First-principles data

* beta-Si<sub>3</sub>N<sub>4</sub> [P6<sub>3</sub>/m], Si-site Cd (Cd<sub>Si</sub>), net magnetization 1 μB (q = -1), 0 μB (q = -2): DD-r2SCAN transition level above valence band (-1/-2) 2.04 eV, transition level below conduction band (-1/-2) 4.91 eV
* InGaZnO<sub>4</sub> [P2/m], W–vacancy defect pair (W<sub>In</sub>–V<sub>Ga</sub>), Ga and Zn ordered in rows, charge +2, spin 1, on the In site with 6 O at a mean 2.19 Å, about C1 symmetry, nucleus: In with 6 O at 2.11 to 2.29 Å, 4.99 Å from the atom with the most spin: PBEsol on HSE06 geometries quadrupole coupling eQVzz/h of ¹¹⁵In 207 MHz, net spin on the atom (in its Voronoi cell) -0.001 electrons
* amorphous HfO2 with 6.7 OH per nm², inhibitor layer of (tert-butyl)(dimethylamino)dimethylsilane (bound by SiMe2(tBu)(NMe2) + H* → SiC6H15* + C2H7N), 1.19 nm² cell: r2SCAN+rVV10 (remark: this method missed its lab check on layers' densities and losses; one patch of a glass that a learned potential made; this layer may not form) saturation coverage (until sites run out or further molecules gain over 0.5 eV less than the first) 1.7 molecules per nm²
* the gas-phase ligand exchange NbF5 + TiCl4 → NbClF4 + TiCl3F: ωB97X-D3(BJ) Nb-Cl distance (new bond in the first product) 2.25 Å, Nb-Cl Mayer bond order (new bond in the first product) 1.12, Hirshfeld charge on the Nb in the first product 1.06 e, Ti-F distance (new bond in the second product) 1.73 Å, Ti-F Mayer bond order (new bond in the second product) 1.03, Hirshfeld charge on the Ti in the second product 0.52 e
* bare TiN(100), C atom (bonded to H, 2 C and Pt) of intact adsorbed Pt(MeCp)Me3, coverage 0.86 per nm²: PBEsol ΔSCF on r2SCAN+rVV10 geometries (remark: not checked against measurements; partly dissociated, with a bond stretched by over 18%) core-level C 1s binding-energy shift (relative to C bonded to H, 2 C and Pt in gaseous Pt(MeCp)Me3, 1.41, 1.43 and 2.33 Å from its heavy neighbours, after adding the adsorbate-free surface's work function) -2.99 eV
* TiSi2 [Cmcm], 0.2 at.% excess Si: PBEsol + transition-state theory with r2SCAN vibrations (remark: the same calculation in r2SCAN missed its lab check on diffusion in compounds; leaves out a mechanism that could be faster; a lower path may exist) Arrhenius activation energy at 300 °C of the net-transport (not tracer) diffusivity of Ti (along b) 4.75 eV, log10 of the net-transport (not tracer) diffusivity of Ti in cm²/s at 100 °C (along b) -63.3, log10 of the net-transport (not tracer) diffusivity of Ti in cm²/s at 300 °C (along b) -40.9, log10 of the net-transport (not tracer) diffusivity of Ti in cm²/s at 400 °C (along b) -34.7
* bixbyite In<sub>2</sub>O<sub>3</sub>, Ge–N defect pair (Ge<sub>In</sub>–N<sub>O</sub>), charge +1, spin 1/2, on the In site with 6 O at a mean 2.18 Å, about C1 symmetry, nucleus: In with 5 O at 2.10 to 2.26 Å and 1 N at 2.50 Å, 2.5 Å from the atom with the most spin: r2SCAN on HSE06 geometries (remark: this charge is never the stable one; the isotropic part lacks core polarization) isotropic ¹¹⁵In hyperfine coupling a -225 MHz, axial ¹¹⁵In hyperfine coupling b (A∥ = a + 2b) 11.3 MHz
* gas-phase electron-impact dissociative ionization Si(SH)<sub>3</sub> + e⁻ → SH⁺ + Si(SH)<sub>2</sub> + 2e⁻: B2GP-PLYP-D3(BJ)//ωB97X-D3(BJ) (remark: not checked against measurements) thermochemical threshold energy at 0 K 12.23 eV
* aqueous cleavage of the B-O bond of B(OH)2-OH by H2O2 (keeping its O-O bond), explicit solvation by 3 further H2O, 1 mol dm⁻³ etchant, by an associative mechanism: B3LYP-D4/C-PCM (remark: this method missed its lab check) Gibbs energy rise at 25 °C (between the two points that set ωB97M-V's barrier) 56.9 kJ/mol
* layered hexagonal (held flat) AlN with Sc on 27.1% of the cation sites, clamped to the wurtzite phase's (0001) plane at -1% biaxial strain, one quasi-random Al35Sc13N48 cell: DFT-LDA (remark: not checked against measurements) energy relative to the wurtzite film 301.5 meV per formula unit
* wurtzite AlN with La on 8.33% of the cation sites, (0001) film at -1% biaxial strain, one quasi-random Al44La4N48 cell: r2SCAN+rVV10 mean Born effective charge of Al (perpendicular to c) 2.57 e, mean Born effective charge of Al (along c) 2.71 e, mean Born effective charge of La (perpendicular to c) 3.84 e, mean Born effective charge of La (along c) 3.88 e, mean Born effective charge of N (perpendicular to c) -2.68 e, mean Born effective charge of N (along c) -2.81 e
* ferroelectric LiNbO<sub>3</sub> [R3c], Li-site Ga (Ga<sub>Li</sub>): HSE06 hybrid DFT zero phonon line (hole capture at charge +1) 4.59 eV, relaxation energy (hole capture at charge +1) 0.69 eV, mean phonon energy (hole capture at charge +1) 87 meV, lower bound on the Huang Rhys factor (hole capture at charge +1) 8.0, classical barrier to nonradiative capture (hole capture at charge +1) 5.49 eV, emission peak if radiative (hole capture at charge +1) 3.90 eV
* Co(CH<sub>2</sub>CHCH<sub>2</sub>)(CO)<sub>3</sub> on the mixed aluminum/cobalt-terminated CoAl (110) surface: r2SCAN+rVV10//rev-vdW-DF2 (remark: the same calculation in rev-vdW-DF2 missed its lab check on binding energies; the slab's lower magnetic state isn't used) harmonic free energy of adsorption at 10 Pa (200 °C) 0.50 eV, harmonic free energy of adsorption at 10 Pa (300 °C) 0.79 eV, harmonic free energy of adsorption at 10 Pa (400 °C) 1.07 eV
* InFBr<sub>2</sub> → InFBr + Br (gas phase): B2GP-PLYP-D3(BJ)//ωB97X-D3(BJ) (remark: not checked against measurements) bond dissociation energy at 0 K 3.11 eV
* gas-phase electron-impact dissociative ionization CoI<sub>2</sub> + e⁻ → I⁺ + CoI + 2e⁻: B2GP-PLYP-D3(BJ)//ωB97X-D3(BJ) (remark: not checked against measurements; includes a large, rough spin-orbit shift) thermochemical threshold energy at 0 K 12.87 eV
* Ir(111) with 5.9 Cl per nm² on its terrace, etch step *IrCl2 + *Cl → IrCl3(g) (the Ir is an adatom, and takes Cl from the terrace), 1.02 nm² cell: RPBE//r2SCAN+rVV10 (remark: not checked against measurements) activation barrier 0.18 eV, reverse barrier (from the adsorbed products) 0.55 eV
* outward C diffusion at CoSi<sub>2</sub>(111) (Si-terminated), θ_C = 2.0 nm⁻², IS: lowest subsurface minimum at depth ≤ 2.58 Å, FS: lowest on-surface minimum: rev-vdW-DF2 (remark: not checked against measurements; the thin clean slab is slightly more stable with its upper planes slid) overall barrier (without zero-point energy) 0.35 eV, zero-point correction to the barrier -0.03 eV, rate prefactor (300 °C) 7.4e+12 s⁻¹
* ZrCd [P4/nmm], geometry optimized at the r²SCAN level: LAK product ρλ of resistivity and mean free path (constant mean free path, along a) 11.2 ×10⁻¹⁶ Ω m², product ρλ of resistivity and mean free path (constant mean free path, along c) 22.5 ×10⁻¹⁶ Ω m², product ρλ of resistivity and mean free path (constant mean free path, from the conductivity's mean over directions) 13.5 ×10⁻¹⁶ Ω m²
* one Li atom on free-standing graphene with a single C vacancy: rev-vdW-DF2 on r2SCAN+rVV10 geometries (remark: not checked against measurements) barrier to pass through the sheet from where it lands 2.69 eV
* GaN [P6<sub>3</sub>mc], substitutional Sb solute on the Ga site at the (0001) growth fault (I1), defect charge of 0: HSE06 on r2SCAN geometries (remark: not checked against measurements; a lower structure may be missing) segregation energy (on the site nearest the fault plane, negative if bound) -0.144 eV
* delta-Ni<sub>2</sub>Al<sub>3</sub>: RPBE + Boltzmann transport (remark: the same calculation in r2SCAN missed its lab check) phonon-limited resistivity at 373 K (along a) 6.79 μΩ cm, phonon-limited resistivity at 373 K (along c) 9.61 μΩ cm, phonon-limited resistivity at 373 K (averaged over directions) 7.53 μΩ cm
* O<sub>3</sub> adsorbed on amorphous SiO<sub>2</sub> with 2.1 OSiMe3 and 2.1 OH per nm², not dissociated, surface concentration 0.69E14 cm-2: r2SCAN+rVV10 in VASP (remark: not checked against measurements; one small patch, and a learned potential made the glass; the surface is metastable, as it has a lower form; at best metastable, as a reacted form is lower in r2SCAN+rVV10) adsorption energy (negative if bound) -0.33 eV
* clean Mo(110) surface, reaction Ru(EtCp)(dmpd) → C14H19Ru* + H* (by C-H scission; Ru(EtCp)(dmpd) = (2,4-dimethylpentadienyl)(ethylcyclopentadienyl)ruthenium), in-plane cell area 1.12 nm²: RPBE//r2SCAN+rVV10 (remark: not checked against measurements) reaction energy (from the separated reactants to the adsorbed products) -1.24 eV
* reaction WF<sub>6</sub>(g) + 7/4 Si<sub>2</sub>H<sub>6</sub>(g) → WSi<sub>2</sub>(s) + 3/2 SiF<sub>4</sub>(g) + 21/4 H<sub>2</sub>(g): ωB97M(2) with measured sublimation enthalpies and rev-vdW-DF2's formation energy of the solid (remark: the same calculation in ωB97M-V missed its lab check) reaction enthalpy at 298 K -7.48 eV
* Pca2₁ ZrO<sub>2</sub> with 6.25% Ce on the cation sites, (001) layer strained biaxially by -2%, random alloy modelled by a single Zr<sub>30</sub>Ce<sub>2</sub>O<sub>64</sub> SQS, no domain walls, long axis as 1 and polarization direction as 3, fluorite taken as the nonpolar reference: DFT-LDA (remark: not checked against measurements) piezoelectric constant e33 -1.32 C/m², piezoelectric constant e31 -0.50 C/m², piezoelectric constant e32 -1.87 C/m², piezoelectric constant e15 0.05 C/m², piezoelectric constant e24 0.93 C/m²
* an O vacancy in amorphous In-Ga-Zn oxide (In:Ga:Zn = 1:4:1), 174-atom sample no. 1, Fermi level at the conduction band minimum, against ½O2: HSE06 hybrid DFT (remark: a learned potential made the glass; not checked against measurements; corrected for the glass's own relaxation) formation energy at the most stable site (charge 0) 2.77 eV
* hydroxylated anatase TiO2(001), with 4.7 terminal OH per nm², etch step *Ti + *OH + HF(g) + H2O(g) → *Ti-F + H2O(g) + H2O(g) (HF turning OH into H2O, with H2O as the proton's relay), 1.28 nm² cell: HSE06-D3(BJ)//r2SCAN+rVV10 (remark: not checked against measurements) co-adsorption energy of both molecules before reaction (negative if bound) -1.46 eV
* NH-covered Mo/Si-terminated tetragonal MoSi<sub>2</sub>(110), slab cell with a surface area of 1.25 nm²: r2SCAN+rVV10//rev-vdW-DF2 (remark: not checked against measurements; the surface itself rearranges; at best metastable in rev-vdW-DF2; may be too high, as it was run without spin; may be far too high, as forms that rebuild the surface were set aside) mean formation energy per adsorbate (13.6 per nm², against NH3(g) and H2(g)) 0.06 eV
* gas-phase electron-impact dissociative ionization Fe(CO)<sub>4</sub> + e⁻ → CO⁺ + Fe(CO)<sub>3</sub> + 2e⁻: ωB97M-V//ωB97X-D3(BJ) (remark: not checked against measurements; a ground state's spin is unsure) thermochemical threshold energy at 0 K 15.48 eV
* VSi<sub>2</sub> [P6<sub>2</sub>22], Si on the vanadium site (Si<sub>V</sub>): r2SCAN + defect scattering theory (remark: not checked against measurements; only the initial slope, as a whole at.% may add far less) residual resistivity in the dilute limit (averaged over directions) 62.2 μΩ cm per at.%, residual resistivity in the dilute limit (along a) 78.3 μΩ cm per at.%, residual resistivity in the dilute limit (along c) 30.0 μΩ cm per at.%
* the gas-phase ion-pair formation e⁻ + Mo(NtBu)Br2 → Mo(NtBu)Br⁺ + Br⁻ + e⁻: PBE0-D3(BJ)//ωB97X-D3(BJ) (remark: not checked against measurements) thermochemical threshold energy at 0 K 7.60 eV
* an interstitial N2 molecule in amorphous Ga-Zn oxide (Ga:Zn = 5:1), at a site beside a void where it rests at charge 0 as an N2 molecule, with N bonded to no metal, and N bonded to no metal, Fermi level at the conduction band minimum, against N2 gas: HISS (remark: a learned potential made the glass; not checked against measurements; without dispersion; one site in one model) formation energy (charge 0) 1.45 eV